First-principles data

## MgCu3Si2 (Immm)
r2SCAN results
unscreened Drude ħω_p: 5.63 eV
lowest unscreened intraband plasma energy over electric-field directions: 5.13 eV
ħω of the lowest plasmon: 16.72 eV
localised surface plasmon Q factor (−ε_1/ε_2) for 633 nm light: 0.42
percentage of solar radiation absorbed by an opaque slab: 36 %
visible light transmission (VLT) through a 10 nm film: 41 %

## Sn2TeAt2 (R-3m)
r2SCAN+rVV10 results
convex hull distance ΔE_hull: 8 meV per atom
density: 6.82 g/cm^3
formation enthalpy with spin-orbit coupling: -0.274 eV atom⁻¹

## Ca7Rh2Au2 (Imm2)
r2SCAN results
plasma energy: 2.12 eV
v_F,rms: 3.35 ×10⁵ m/s
ρ·λ: 39.1 ×10⁻¹⁶ Ω m²
plasma frequency along the direction where it is lowest: 1.99 eV
largest principal value of ω_p: 2.36 eV
figure of merit ρλ along the optimal transport axis: 34.6 ×10⁻¹⁶ Ω m²

## MoRu6Ga5 (Immm)
r2SCAN results
principal component of the electric field gradient at the molybdenum site: -0.19 ×10²¹ V/m²
η_Q(Mo): 0.71
unsigned quadrupole coupling constant (QCC) of Mo: 0.101 MHz
highest NQR transition frequency for Mo: 0.028 MHz

## BaCa2La (R3m)
r2SCAN results
lightness in the CIE L*a*b* color space: 81
CIE 1976 a* coordinate: 1
CIELAB b*: -1
metric chroma C*_ab: 2

## Cu6Sn5 (C2/c)
r2SCAN results
D(E_F): 0.30 per eV per atom

## YSc2Al6 (P6/mmm)
r2SCAN results
average interband ε₂ between 800 and 2500 nm: 26

## K2AuInI6 (R3)
r2SCAN+rVV10 results
average Bader volume of K: 23.7 Å3
average Bader volume of Au: 31.2 Å3
average Bader volume of In: 18.2 Å3
average Bader volume of I: 48.9 Å3